Calculated properties

According to PBE+D3(BJ), Cl substituting for S in MoVS2Se2 (space group P-6m2) (12.5% Cl) (remark: doubtful) has a density of states within about 0.4 eV of the Fermi level of 0.400 states/eV per atom.
According to r2SCAN, Ge_In in InSbTe₃ (space group P1̄) (1 in 6) (remark: doubtful) has a density of states within about 0.4 eV of the Fermi level of 0.260 states/eV per atom.
At the r2SCAN level, Cd substituting for In in In (space group I4/mmm) (1 in 27) shows a density of states within about 0.4 eV of the Fermi level of 0.419 states/eV per atom.
At the PBE+D3(BJ) level, As substituting for S in Cd3S2Se (space group I4/mmm) (25% As) shows a density of states within about 0.4 eV of the Fermi level of 0.324 states/eV per atom.